r2SCAN run on P₂SbTi₅ [I4/mcm] finished: density of states at the Fermi level = 0.46 per eV per atom
r2SCAN run on CuIn2 [Fddd] finished: density of states at the Fermi level = 0.32 per eV per atom